We ran r2SCAN meta-GGA on tantalum trialuminide (TaAl3) (I4/mmm, No. 139) (D022 structure, under a constant hydrostatic pressure of 4 GPa, in shear on (001) along [010], other stresses relaxed, stress and strain counted from the hydrostatic state) (remark: past the first instability in r2SCAN) and found that its ε_⊥ (normal to the slip plane) at shear strain γ = 24.5% is 4.6 %, its ε_⊥ (normal to the slip plane) at shear strain γ = 28% is 5.8 %, its ε_⊥ (normal to the slip plane) at shear strain γ = 30% is 6.4 %, its ε_⊥ (normal to the slip plane) at shear strain γ = 31.5% is 7.0 %, its ε_⊥ (normal to the slip plane) at shear strain γ = 32.4% is 7.2 % and its ε_⊥ (normal to the slip plane) at shear strain γ = 33.2% is 7.5 %.